Task: estimate the DFT (r2SCAN) result for the β′-Mg9Si5(11-23) surface (remark: on (11−23), C next to Mg, H to Si).
Answer: r2SCAN final-state (FS) energy of CH4 split into neighbouring adsorbates -0.53 eV

Task: estimate the DFT (r2SCAN) result for the CuSrP(10-12) surface in #194 (remark: on (10−12), C next to Sr, H to P).
Answer: r2SCAN final-state (FS) energy of CH4 split into neighbouring adsorbates 1.01 eV

Q: What does DFT (r2SCAN) give for the ordered GaSb0.125As0.875(110) surface in #216 (remark: on the GaAs side of (110), C next to Ga, H to As)?
A: The r2SCAN final-state (FS) energy of CH4 split into neighbouring adsorbates is 0.67 eV.

Task: estimate the DFT (r2SCAN) result for the (103) surface of BaAgInSn2 in I-4m2 (remark: on the In side of (103), next to Ba and Sn).
Answer: r2SCAN final-state (FS) energy of CH4 split into neighbouring adsorbates 1.42 eV

Q: What does DFT (r2SCAN) give for the Sn2Zn2Ba(103) surface in #139 (remark: on (103), C next to Ba and Sn, H to Sn)?
A: The r2SCAN final-state (FS) energy of CH4 split into neighbouring adsorbates is 1.15 eV.

Task: estimate the DFT (r2SCAN) result for the Cu3AsSe3S(010) surface in #8 (remark: on (010), next to Se).
Answer: r2SCAN final-state (FS) energy of CH4 split into neighbouring adsorbates 0.50 eV

Task: estimate the DFT (r2SCAN) result for the Al2CuY(01-12) surface in #166 (remark: on (01−12), nearest to Al and Y).
Answer: r2SCAN final-state (FS) energy of CH4 split into neighbouring adsorbates 0.36 eV

Q: What does DFT (r2SCAN) give for the MnCu2Te2(100) surface in #216 (remark: on (100), C next to Mn, H to Cu and Mn)?
A: The r2SCAN final-state (FS) energy of CH4 split into neighbouring adsorbates is 1.73 eV.

Q: What does DFT (r2SCAN) give for the CaSrGe(001) surface in #62 (remark: on (001), C next to Ca and Sr, H to Ge)?
A: The r2SCAN final-state (FS) energy of CH4 split into neighbouring adsorbates is 0.04 eV.

Q: What does DFT (r2SCAN) give for the A15 PtNb3(100) surface in #223 (remark: on (100), next to Nb)?
A: The r2SCAN final-state (FS) energy of CH4 split into neighbouring adsorbates is -0.64 eV.

Q: What does DFT (r2SCAN) give for the Ga4Co2Mn(01-15) surface in #166 (remark: on (01−15), C next to Ga, H to Co and Mn)?
A: The r2SCAN final-state (FS) energy of CH4 split into neighbouring adsorbates is 0.46 eV.

Task: estimate the DFT (r2SCAN) result for the FeSr4O6(010) surface in #15 (remark: on (010), C next to Sr, H to O).
Answer: r2SCAN final-state (FS) energy of CH4 split into neighbouring adsorbates 0.88 eV

Task: estimate the DFT (r2SCAN) result for the Sc5Ge3(10-12) surface in #193 (remark: on (10−12), nearest to Ge and Sc).
Answer: r2SCAN final-state (FS) energy of CH4 split into neighbouring adsorbates -0.29 eV

Task: estimate the DFT (r2SCAN) result for the Al8ZrC7(0001) surface in #166 (remark: on the second side of (0001), C next to Al, H to C).
Answer: r2SCAN final-state (FS) energy of CH4 split into neighbouring adsorbates 0.61 eV

Q: What does DFT (r2SCAN) give for the AuSrP(10-12) surface in #194 (remark: on (10−12), C next to Sr, H to P)?
A: The r2SCAN final-state (FS) energy of CH4 split into neighbouring adsorbates is 1.16 eV.

Task: estimate the DFT (r2SCAN) result for the (100) surface of Cd5TeS4 in I-4m2 (remark: on (100), C next to Cd, H to S).
Answer: r2SCAN final-state (FS) energy of CH4 split into neighbouring adsorbates 1.44 eV

Task: estimate the DFT (r2SCAN) result for the Sn4RuMn(110) surface in #97 (remark: on the second side of (110), C next to Ru, H to Mn and Ru).
Answer: r2SCAN final-state (FS) energy of CH4 split into neighbouring adsorbates 0.89 eV

Task: estimate the DFT (r2SCAN) result for the Pd3SmSe4(110) surface in #223 (remark: on the second side of (110), nearest to Pd).
Answer: r2SCAN final-state (FS) energy of CH4 split into neighbouring adsorbates 0.57 eV

Task: estimate the DFT (r2SCAN) result for the Sn2Cd4Sr(041) surface in #65 (remark: on (041), C next to Sr, H to Sn).
Answer: r2SCAN final-state (FS) energy of CH4 split into neighbouring adsorbates 2.08 eV

Task: estimate the DFT (r2SCAN) result for the (001) surface of CuGa2AsS2 in I-4m2 (remark: on (001), C next to Cu, H to S).
Answer: r2SCAN final-state (FS) energy of CH4 split into neighbouring adsorbates 2.01 eV

Q: What does DFT (r2SCAN) give for the Co7Ti(111) surface in #225 (remark: on the TiCo3 side of (111), C next to Ti, H to Co)?
A: The r2SCAN final-state (FS) energy of CH4 split into neighbouring adsorbates is -0.29 eV.

Q: What does DFT (r2SCAN) give for the Ni3Dy2Si5(101) surface in #72 (remark: on (101), C next to Dy and Ni, H to Dy, Ni and Si)?
A: The r2SCAN final-state (FS) energy of CH4 split into neighbouring adsorbates is 0.22 eV.

Task: estimate the DFT (r2SCAN) result for the Sn2Nb(011) surface in #70 (remark: on (011), C next to Nb, H to Nb and Sn).
Answer: r2SCAN final-state (FS) energy of CH4 split into neighbouring adsorbates 0.60 eV

Q: What does DFT (r2SCAN) give for the Th6Mn23-type Fe23Y6(100) surface (remark: on the Fe side of (100), next to Fe)?
A: The r2SCAN final-state (FS) energy of CH4 split into neighbouring adsorbates is -0.20 eV.